DFT results

formula, space group, case, functional, result
Tl2Ru2O7, Fd-3m, "double counting: following, bands: pbesol, kelvin: 600", PBEsol+DMFT at 600 K, sensitivity of the electrical resistivity to a factor-of-ten decrease in the assumed scattering rate 10 %; DMFT power factor in the paramagnetic state at 600 K 0.0 μW/(cm K²); electronic thermal conductivity κe in the paramagnetic state at 600 K from DMFT 3.8 W/m·K
Mn-Co-Al compound MnCo2Al4, "P4/mmm, No. 123", -, r²SCAN+DMFT at 600 K with a fixed double counting, sensitivity of the electrical resistivity to a factor-of-ten decrease in the assumed scattering rate 32 %; electronic thermal conductivity κe in the paramagnetic state at 600 K from DMFT 13.3 W/m·K